{"formula": "Sr2CoN", "sg": "P4/mmm", "xc": "r2SCAN+rVV10", "mean atomic volume [Å³/atom]": 25.0}
{"formula": "HfTiCu₂", "sg": "Pmmn, orthorhombic", "xc": "r2SCAN", "Bader partial charge averaged over Hf sites [e]": 1.30, "Bader partial charge averaged over Ti sites [e]": 1.12, "Bader partial charge averaged over Cu sites [e]": -1.21}
{"formula": "Tl3UCl7", "sg": "P1", "xc": "r2SCAN+U", "fully spin-polarised energy range at the top of the valence band [eV]": 0.61, "spin splitting between the conduction band edges [eV]": 1.04}
{"formula": "K5BrCl4", "sg": "R-3m", "xc": "r2SCAN+rVV10 shifted to the HSE06 gap", "refractive index n (λ → ∞)": 1.56, "optical permittivity ε_opt": 2.44, "optical constant n at 589 nm": 1.58, "long-wavelength Δn": 0.001, "optical birefringence at 589 nm": 0.001, "Abbe number Vd": 47}
{"formula": "LaCu₃S₃", "sg": "R-3, rhombohedral", "xc": "r2SCAN shifted to the HSE06 gap", "calculated blueshift of the absorption onset from the bandgap [eV]": 0.48, "direct absorption onset at α = 10 μm⁻¹ [eV]": 2.64, "linear absorption coefficient (direct transitions, 589 nm) [per μm]": 0.00, "ideal solar conversion efficiency of a 0.5 micron thick PV cell without phonon-assisted absorption [%]": 10.2}
{"formula": "Rb₄Al₂S₅", "sg": "Pna2₁, orthorhombic", "xc": "r2SCAN+rVV10", "dNN(Al–S) [Å]": 2.20, "dNN(Rb–S) [Å]": 3.15}
{"formula": "BaSrTeSe", "sg": "R3m, rhombohedral", "xc": "r2SCAN+rVV10", "Pugh's ductility index (B/G)": 1.66, "longitudinal sound velocity [km/s]": 3.76, "speed of sound (transverse waves) [km/s]": 2.17, "mean sound velocity vm [km/s]": 2.41, "Debye temperature [K]": 217, "κ_min [W/mK]": 0.41}
{"formula": "Mg₆ZnIn₂", "sg": "P-62m, hexagonal", "xc": "r2SCAN", "E_f [eV per atom]": -0.12}